First-principles data

Within LDA, a sheet of Te2Se (P63mc) (4 layers) (remark: doubtful) is found to have an E_vac − E_VBM of 5.91 eV.

Within HSE12, a (100) slab of LiBaGaP2 (C2/m) (16.2 Å film) is found to have an E_vac − E_VBM of 3.78 eV.

A sheet of Ge6SnTe8 (R-3) (2 layers) was studied in HSE06, where its E_vac − E_VBM equals 5.31 eV.

Within HSEsol, a (010) slab of Cu2CdGeSSe3 (Cm) (4.0 Å film) is found to have an E_vac − E_VBM of 6.27 eV.

Within PBEsol, a (100) slab of RaBiO2I (Cmcm) (12.3 Å film) is found to have an E_vac − E_VBM of 5.19 eV.

Within r2SCAN+D3(BJ)-ATM, a (001) slab of barium titanate (C2/c) (5.9 Å film) is found to have an E_vac − E_VBM of 5.70 eV.

A (100) slab of CsPb2F5 (I4/mmm) (7.1 Å film) was studied in HSE06 (remark: doubtful: the cell's symmetry or starting geometry may have kept it from a lower structure), where its E_vac − E_VBM equals 5.23 eV.

Within HSE06, a (11-20) slab of SrCaCu2P2 (P-3m1) (8.0 Å film) is found to have an E_vac − E_VBM of 3.70 eV.